Task: estimate the r2SCAN meta-GGA result for CoLaSi3 (No. 107).
Answer: phonon free energy F_ph(50 K) 42 meV atom⁻¹, phonon free energy F_ph(100 K) 40 meV atom⁻¹, phonon free energy F_ph(200 K) 28 meV atom⁻¹, phonon free energy F_ph(298 K) 5 meV atom⁻¹, phonon free energy F_ph(600 K) -105 meV atom⁻¹ and phonon free energy F_ph(1000 K) -310 meV atom⁻¹

Task: estimate the r2SCAN+rVV10 result for Cd2SeS (I-42d).
Answer: phonon free energy F_ph(50 K) 26 meV atom⁻¹, phonon free energy F_ph(100 K) 20 meV atom⁻¹, phonon free energy F_ph(200 K) -5 meV atom⁻¹, phonon free energy F_ph(298 K) -41 meV atom⁻¹, phonon free energy F_ph(600 K) -195 meV atom⁻¹ and phonon free energy F_ph(1000 K) -458 meV atom⁻¹

Task: estimate the r2SCAN meta-GGA result for CaCu3Ti4O12 (Im-3).
Answer: phonon free energy F_ph(50 K) 66 meV atom⁻¹, phonon free energy F_ph(100 K) 65 meV atom⁻¹, phonon free energy F_ph(200 K) 58 meV atom⁻¹, phonon free energy F_ph(298 K) 43 meV atom⁻¹, phonon free energy F_ph(600 K) -39 meV atom⁻¹ and phonon free energy F_ph(1000 K) -204 meV atom⁻¹

Task: estimate the r2SCAN meta-GGA result for InCsP2O7 (No. 14).
Answer: phonon free energy F_ph(50 K) 86 meV atom⁻¹, phonon free energy F_ph(100 K) 83 meV atom⁻¹, phonon free energy F_ph(200 K) 72 meV atom⁻¹, phonon free energy F_ph(298 K) 54 meV atom⁻¹, phonon free energy F_ph(600 K) -33 meV atom⁻¹ and phonon free energy F_ph(1000 K) -199 meV atom⁻¹